Calculated properties

B2 adsorbed on Al-terminated θ-CuAl2(001)
functional: rev-vdW-DF2
remark: this method missed its lab check
E_form using BH3 gas and H2 gas as references: -0.89 eV

a single W adatom on θ-TaN(0001), with a full layer of NH in the places of the next N, unreacted with the surface
functional: GGA-PBEsol
remark: the same calculation in r2SCAN+rVV10 missed its lab check; rests on an intact structure that is metastable against reacting with the surface; an idealized termination
adsorption energy relative to the isolated gas-phase atom (positive = exothermic): 5.09 eV

amorphous Si3N4 with 4.3 NH2 and 4.3 NH per nm², Ru atom (bonded to 4 O, and to N of the surface) of intact adsorbed RuO4, coverage 0.86 per nm²
functional: r²SCAN on r²SCAN+rVV10 geometries
remark: one small patch, and a learned potential made the glass; the surface is metastable, as it has a lower form; a bond of the surface opens
Ru Bader charge (ground state): 1.84 e
local spin magnetic moment on Ru in the ground state: 0.14 μ_B

CHCHCHCC(ads) on Cu(111)
functional: rev-vdW-DF2
remark: this method missed its lab check
E_form using CH4 gas and H2 gas as references: 7.89 eV

gaseous SiBr2, name: dibromosilylene
functional: r²SCAN-D4//ωB97X-D3(BJ)
remark: not checked against measurements
vertical first electron affinity: 1.31 eV
EA_ad: 1.59 eV
vertical detachment energy of the anion: 1.75 eV

amorphous InGaZnO_x (In/Ga/Zn molar ratio 1/1/2), O atom (bonded to 2 Ga and 1 Zn at 1.84 to 2.02 Å), sample 4, generated by quenching, no defect introduced
functional: r2SCAN meta-GGA
remark: such values missed their lab check; a learned potential made the glass; the sign means little, as η is near 1
oxygen-17 quadrupolar coupling C_Q: 4.52 MHz
quadrupolar asymmetry parameter ηQ: 0.95

TiN(111) with a full monolayer of O at the next-layer N lattice sites and 1/3 ML H bonded to O, butanethiol adsorbed, in-plane cell area 0.93 nm²
functional: r²SCAN+rVV10
change in the cell's dipole moment on adsorption (positive if its positive end points outward): 0.01 e Å
work function change upon adsorption: -0.02 eV
ΔE_ZPE of adsorption: 0.04 eV
ΔS_ads^harm at 250 °C, 1 bar: -180 J/(mol K)

niobium telluride Nb3Te4 (space group P63/m), geometry optimized at the r²SCAN level
functional: LAK
remark: without dispersion, so weakly bound layers or chains may lie too far apart
product of bulk resistivity and electron mean free path for current along a, with constant mean free path: 435 ×10⁻¹⁶ Ω m²
ρλ along the c axis at constant λ: 17.3 ×10⁻¹⁶ Ω m²
ρλ product (constant mean free path, from the direction-averaged conductivity): 48.2 ×10⁻¹⁶ Ω m²

gas-phase reaction CH2CHOH → CH2CO + H2
functional: rev-vdW-DF2//PBE0-D3(BJ)
remark: the same calculation in ωB97M-V missed its lab check on main-group barriers
transition-state enthalpy relative to reactants at 298 K, one step: 312.3 kJ mol⁻¹

outward diffusion of N at the stepped Mo(321) surface, 1.8 N atoms/nm², from its most stable site 2.15 to 4.3 Å deep to that up to 2.15 Å deep
functional: r²SCAN+rVV10 + harmonic transition-state theory on rescaled rev-vdW-DF2 geometries and vibrations
log₁₀(k/s⁻¹) at 200 °C: 2.5
log₁₀(k/s⁻¹) at 300 °C: 4.3
log₁₀(k/s⁻¹) at 400 °C: 5.6

aqueous conversion of [Cu(CH3O3S)(H2O)3] (roughly tetrahedral, singlet, ligand bound by 1 sulfuryl O) to [Cu(CH3O3S)(H2O)] (linear, singlet, ligand bound by 1 sulfuryl O), balanced by liquid water; ligand, in any protonation state: methanesulfonate
functional: ωB97M-V/SMD//B3LYP-D4 with no outer waters
remark: not checked against measurements
standard Gibbs energy difference (products − reactants) at 25 °C: -10.8 kJ mol⁻¹

near-interfacial V_O in an amorphous HfO2/In3GaZn2O8 bilayer, both layers amorphous, distance to interface 2 = 3.9 Å, in a-In3GaZn2O8, In coordination number 4
functional: r2SCAN meta-GGA
remark: one site in one model; a metastable level in HSE06; the glass itself may hold the carrier; the same calculation in HSE06 missed its lab check
defect level (+1/0) above EV of a-In3GaZn2O8: 0.50 eV

hydroxylated m-ZrO2(-111) with 4.5 bridging OH/nm², reaction Zr(NMe2)4 → Zr(NMe2)3* + NMe2* (with further changes of bonds; Zr(NMe2)4 = tetrakis(dimethylamido)zirconium), in-plane cell area 1.33 nm²
functional: optB88-vdW//r²SCAN+rVV10
remark: r2SCAN+rVV10 missed its lab check on barriers; a lower path may exist; includes a rearrangement of the surface
activation barrier from the adsorbed state: 1.39 eV

TiO2 glass, reaction Ti-O + H2 → Ti-H + H-O of one molecule with one Ti-O bond, for one representative 1.92 Å Ti–O bond, attacked Ti coordinated by 6 O, leaving O by 3 Ti, at 97° and 155° to the breaking bond
functional: r²SCAN+rVV10
remark: barely checked against measurements; a learned potential made the glass; other bonds change too; probably about 0.2 eV too low, to judge by coupled cluster on molecules; the search is unsure in glasses with a metal; reducing the cations instead may be far more favourable; the attacked bond doesn't fully break
barrier height ΔE‡ relative to the infinitely separated molecule and glass: 2.07 eV
barrier to reaction from the molecule's energetically most favourable state beside the bond: 1.40 eV

reactant complex of the gas-phase reaction Hf(N(CH3)2)3Cp + HOSiH2OSiH2OH → Hf(OSiH2OSiH2OH)(N(CH3)2)2Cp + HN(CH3)2, singlet; second reactant: a molecular model of a pair of neighbouring silanols; surface modeled: silica
functional: r²SCAN-D4//ωB97X-D3(BJ)
remark: not checked against measurements
relative enthalpy at 298 K (vs. separated reactants): -61.2 kJ mol⁻¹

aluminum (space group Fm-3m), Co-O pair (Co on Al's site and interstitial O), pair at 2.10 Å in a cell of 108 lattice sites, no bridging host atoms, 3 Al in the first shell of O
functional: r2SCAN meta-GGA
minimum O-Al distance: 1.82 angstrom